LiInMo3O8 (P3m1), Mo vacancy / r2SCAN with HSE06 band edges / emission FWHM at 300 K for hole capture in charge state -1 0.46 eV
orthorhombic SiS2 (Ibam), Cl on S's site / r2SCAN+rVV10 with HSE06 band edges / emission FWHM at 300 K for hole capture in charge state 0 0.64 eV
wolframite-type GaTaO4 (P2/c), O vacancy, site 4g at 0.23 0.11 0.92 / r2SCAN with HSE06 band edges / emission FWHM at 300 K for hole capture in charge state 0 0.76 eV
SrHfO3 (strontium hafnate) (Pnma), oxygen vacancy defect, 4c (0.48, 0.25, 0.57) / DD-RSH-CAM (remark: further charges may be stable) / emission FWHM at 300 K for hole capture in charge state +1 0.65 eV